Calculated properties

fluorinated (001)-oriented m-HfO$_{2}$ slab with 7.6 bridge-bonded F atoms per nm², surface Hf atom (bonded to 4 O and 2 F, and to N of the adsorbate; 1.1 Å below the adsorbate-free surface's top heavy atom) beside intact adsorbed NF3, coverage = 0.95/nm2 by r2SCAN on r2SCAN+rVV10 geometries (remark: one of several forms of this termination; the surface is metastable, as it has a lower form; at best metastable, as a reacted form is lower) -> ground-state Bader charge of Hf 2.64 e, q$_{Bader}$(Hf) with the core hole (hole charge included) 2.81 e